Simulation summary

Ga2 Li2 S1 Se3 [P3m1, trigonal]
functional: PBE+D3(BJ)
lowest q = 0 optical phonon frequency ν_opt (minus sign if imaginary): -119.4 cm^-1

Al1 N2 Sc1 [P4/mmm, tetragonal], ε_[100] = -1%, uniaxial
functional: PBEsol
remark: doubtful
lowest q = 0 optical phonon frequency ν_opt (minus sign if imaginary): 186.3 cm^-1